Computed values

Formula  Method  Host–guest binding energy for H<sub>2</sub>O [kJ mol⁻¹]  Volumetric mass density [g/cm3]  PLD [Å]
Sn-doped SiO₂ of OFF topology with 4 Ge atoms  Ours   (PBE-D4)  65.9  1.89  6.0